DFT results

Within r²SCAN, WC-type ZrS [P-6m2] is found to have a computed E<sub>gap</sub> of 0.0 eV. In the lab, ZrS (NaCl type, Fm-3m) shows a band gap of 0 eV (a metal, no gap).
monoclinic Li(NH<sub>3</sub>)<sub>2</sub>Cl [C2/c] was studied in HSE06, where its computed E<sub>gap</sub> equals 5.3 eV.
Within r²SCAN+rVV10, FeVSe2 [P21/c] is found to have a computed E<sub>gap</sub> of 0.2 eV.
Within HSE06, triclinic Cr<sub>2</sub>AmF<sub>12</sub> [P-1] is found to have a computed E<sub>gap</sub> of 1.9 eV.
CaMo2O4 [Cmcm] was studied in HSE06, where its computed E<sub>gap</sub> equals 2.9 eV.
Within r²SCAN+U+rVV10, monoclinic LiTlMnCl<sub>4</sub> [P2<sub>1</sub>/m] is found to have a computed E<sub>gap</sub> of 4.3 eV.
rhombohedral K<sub>3</sub>Tl<sub>3</sub>GeBr<sub>8</sub> [R-3m] was studied in HSE06, where its computed E<sub>gap</sub> equals 3.8 eV.
GaVO4 [Pnc2] was studied in r²SCAN, where its computed E<sub>gap</sub> equals 2.3 eV.
triclinic Cs<sub>2</sub>PuO<sub>2</sub>(OH)<sub>2</sub> [P-1] was studied in HSE06, where its computed E<sub>gap</sub> equals 3.0 eV.
orthorhombic MgZrSn [Pnma] was studied in r²SCAN, where its computed E<sub>gap</sub> equals 0.0 eV.
tetragonal Rh<sub>5</sub>SnAs [P4/mmm] was studied in r²SCAN, where its computed E<sub>gap</sub> equals 0.0 eV.
orthorhombic Sn<sub>3</sub>O<sub>4</sub> [Pbam] was studied in HSE06, where its computed E<sub>gap</sub> equals 1.8 eV. As measured, Sn3O4 (phase not stated) has an optical gap of 2.62 eV (hydrothermally grown microspheres).
monoclinic Sr<sub>4</sub>Bi<sub>2</sub>O<sub>9</sub> [P2<sub>1</sub>/c] was studied in HSE06, where its computed E<sub>gap</sub> equals 2.4 eV.
Within r²SCAN+rVV10, triclinic C<sub>5</sub>H<sub>11</sub>F<sub>4</sub>N<sub>2</sub>P [P-1] is found to have a computed E<sub>gap</sub> of 4.0 eV.
Within HSE06, orthorhombic Na<sub>2</sub>PH [Cmcm] is found to have a computed E<sub>gap</sub> of 2.2 eV.
Within r²SCAN, hexagonal CaPtGa [P-62m] is found to have a computed E<sub>gap</sub> of 0.0 eV.